TaBF₈ [#19] by r2SCAN+rVV10 -> net magnetic moment μ 0.00 μB per atom
Ga₂Te [#2] by r2SCAN+rVV10 -> net magnetic moment μ 0.00 μB per atom
MnZnSb₂ [#14] by r2SCAN+rVV10 -> net magnetic moment μ 0.00 μB per atom
K₅BaNb₆O₁₈ [#71] by DFT (r2SCAN) -> net magnetic moment μ 0.00 μB per atom
K₄CaRhNb₄O₁₅ [#83] by SCAN (remark: the magnetic order is undecided) -> net magnetic moment μ 0.04 μB per atom
Re2RuP3 [Pnma] by r2SCAN+rVV10 -> net magnetic moment μ 0.00 μB per atom
Sr2PbTe3 [Immm] by r2SCAN+rVV10 -> net magnetic moment μ 0.00 μB per atom
Tl3Lu2CuCd3Zn3Mn2S13 [Cm] by DFT (r2SCAN) -> net magnetic moment μ 0.00 μB per atom